a-SiO2 with 4.1 Si-CH3 groups/nm², etch step (*O)3Si(CH3) + HF(g) + HF(g) → (*O)2SiF(CH3) + *OH + HF(g) (HF breaking the Si-O back bond, with a second HF as the proton's relay), at the Si atom initially coordinated to three O at 1.61, 1.64 and 1.66 Å and one C at 1.84 Å, breaking the 1.66 Å bond, 1.45 nm² supercell; transition-state theory on RPBE//r²SCAN+rVV10 (remark: r2SCAN+rVV10 missed its lab check on barriers; may include the release of crowding strain; one patch of a glass that a learned potential made; one site of one small amorphous model); log10 of the rate constant in s⁻¹ for reaction from the adsorbed state at 25 °C -9.0; log10 of the rate constant in s⁻¹ for reaction from the adsorbed state at 250 °C -0.6; log10 of the rate constant in s⁻¹ for reaction from the adsorbed state at 600 °C 3.9